formula & space group & functional & shear modulus [GPa] & Young's modulus [GPa] \\
\hline
CuRh₂Se₄ & Fd3̄m, cubic & DFT (r2SCAN) & 24 & 67 \\
TlPb2BiSe4 & P4/mmm & r2SCAN+rVV10 & 24 & 63 \\
CuAlSi₂N₄ & I4̄, tetragonal & DFT (r2SCAN) & 135 & 339 \\
Fe7Sb10O18Br8 & P-1 & r2SCAN+U+rVV10 & 14 & 37 \\
ZrV₆O₈ & I4̄2m, tetragonal & r2SCAN+U & 86 & 213 \\
Nd₄Cu₅O₁₁ & C2/m, monoclinic & r2SCAN+U & 50 & 134 \\
Fe₂WO₆ & Cc, monoclinic & r2SCAN+U & 27 & 76 \\
Nb₄Fe₃CoSb₄ & P4̄3m, cubic & DFT (r2SCAN) & 84 & 217 \\
As₄Te₄ICl₃ & R3m, rhombohedral & r2SCAN+rVV10 & 15 & 37 \\
Ti₄FeC₅ & I4/m, tetragonal & DFT (r2SCAN) & 175 & 427 \\
SrHoCuFeO5 & P4mm & r2SCAN+U & 67 & 172 \\
NbMn₃Al₈ & Pmmm, orthorhombic & DFT (r2SCAN) & 68 & 167 \\
NaBaAlWO₆ & P1, triclinic & DFT (r2SCAN) & 40 & 100 \\
Cu₂Ga₃ & P4/mmm, tetragonal & DFT (r2SCAN) & 32.1 & 87.1 \\
ScF₃ & P6/mmm, hexagonal & DFT (r2SCAN) & 37 & 94 \\
Lu₂Fe₄GeSiC₂ & Pmma, orthorhombic & DFT (r2SCAN) & 81 & 206 \\